We ran r2SCAN+rVV10 on amorphous Ti38Zr30Nb19Si13 oxide (remark: a learned potential made the glass; this method failed its lab check; its conductivities tend to be low) and found that its Allen–Feldman κ at 600 K is 1.14 W/m·K.
When a-Al-Mg-Zr-O (cation ratio Al:Mg:Zr = 60:34:6) is calculated with r2SCAN+rVV10 (remark: a learned potential made the glass; this method failed its lab check; its conductivities tend to be low), the Allen–Feldman κ at 600 K is 1.72 W/m·K.
We ran r2SCAN+rVV10 on amorphous Sn76In24 oxide (remark: a learned potential made the glass; this method failed its lab check; its conductivities tend to be low) and found that its Allen–Feldman κ at 100 K is 0.454 W/m·K, its Allen–Feldman κ at 150 K is 0.607 W/m·K, its Allen–Feldman κ at 200 K is 0.715 W/m·K, its Allen–Feldman κ at 250 K is 0.790 W/m·K, its Allen–Feldman κ at 400 K is 0.908 W/m·K and its Allen–Feldman κ at 500 K is 0.944 W/m·K.
When amorphous Hf79Zr11Lu10 oxide is calculated with r2SCAN+rVV10 (remark: a learned potential made the glass; this method failed its lab check; its conductivities tend to be low), the Allen–Feldman κ at 100 K is 0.420 W/m·K, the Allen–Feldman κ at 150 K is 0.579 W/m·K, the Allen–Feldman κ at 200 K is 0.701 W/m·K, the Allen–Feldman κ at 250 K is 0.788 W/m·K, the Allen–Feldman κ at 400 K is 0.929 W/m·K and the Allen–Feldman κ at 500 K is 0.972 W/m·K.